Calculated properties

According to HSE06, ZnTa2O6 in C2 has a harmonic average of the effective mass of holes over crystal directions of 1.858 m_0, a VRH shear modulus G of 58.19 GPa, a VRH-averaged elastic modulus E of 148.9 GPa, a frequency of the highest optical mode at Γ in the computed cell of 908.7 cm⁻¹, a VRH Poisson's ratio of 0.280 and a polycrystalline longitudinal elastic wave velocity v_l of 4.968 km s⁻¹.

According to PBEsol, YPb2 in Cmcm (biaxial ε_∥ = +0.75%, (100) plane) has a frequency of the lowest Γ-point optical mode (negative values denote imaginary frequencies) of 34.45 cm⁻¹.

At the PBEsol level, LiNbF6 in C2/m (remark: doubtful) shows a harmonic average of the effective mass of holes over crystal directions of 4.093 m_0.

At the evGW@r²SCAN level, SiSSe in Ima2 (at 6 GPa) shows a calculated direct gap E_g,dir of 3.875 eV.

According to HSE12, Ba2SrMn2O8 in R-3m (biaxial ε_∥ = -0.75%, (0001) plane) has an atomic volume of 14.9 Å³ per atom.

At the PET-OMAD-S (machine-learned potential) level, Ga5NAs4 in R3m shows a stiffness matrix element C44 of 33.73 GPa, a VRH Poisson's ratio of 0.304, a Vickers hardness H_V from an empirical formula of 5.056 GPa, a polycrystalline longitudinal elastic wave velocity v_l of 4.684 km s⁻¹, a transverse wave speed c_T in a polycrystalline solid of 2.486 km s⁻¹ and a θ_D from elastic constants of 303.2 K.

According to BEEF-vdW, LuH2S2Cl in P2_1/m has a formation energy from the elements of -1.14 eV atom⁻¹.

According to PET-OMat-S (machine-learned potential), BaSr3SbBr5 in Imm2 (biaxial ε_∥ = -0.8%, (010) plane) has an E_strain of 0.743 meV per atom and a ⟨σ_∥⟩ (tension positive) of -0.385 GPa.

According to HSE06, Ta2Co in I4/mcm (biaxial ε_∥ = -1%, (110) plane) has an E_strain of 2.358 meV per atom and a ⟨σ_∥⟩ (tension positive) of -2.634 GPa.

At the r²SCAN+D3(BJ) level, SiO2 in I-42d (+2% [110] uniaxial strain) shows an E_strain of 0.912 meV per atom and a σ (uniaxial, tension positive) of 1.009 GPa.

At the PBEsol level, KCdSbCl6 in P312 (biaxial ε_∥ = -1%, (0001) plane) shows an atomic volume of 30.4 Å³ per atom.

According to PBEsol, ordered In0.125Ga0.875As in R3m has a formation energy from the elements of -0.29 eV atom⁻¹.